| formula | functional | remark | ΔEf [CH4(g)/H2(g) reference] [eV] |
|---|---|---|---|
| cyclic C(C(C)(CH3))CCC(CH)CHCH adsorbed on Ru(0001) | r2SCAN+rVV10//rev-vdW-DF2 | the same calculation in rev-vdW-DF2 missed its lab check | 11.18 |